Q: What does r2SCAN+rVV10 give for a C atom (bonded to O and Co, and to 2 Si and Ti of the surface; one of 4 alike) of intact adsorbed dicobalt hexacarbonyl tert-butylacetylene on pristine (001) facet of C54-type TiSi<sub>2</sub> (coverage 0.64 per nm²) (remark: the thin slab distorts; the surface is metastable, as it has a lower form; partly dissociated, with a bond stretched by over 18%)?
A: The C–O bond length is 1.32 Å, the C–Co bond length is 1.91 Å, the length of the shortest bond from carbon to surface silicon is 1.93 Å, the maximum bond length r<sub>max</sub>(C–Si_surf) is 2.12 Å, the carbon–titanium bond distance to the surface is 2.18 Å and the z − z(top heavy atom of the adsorbate-free surface) is 1.4 Å.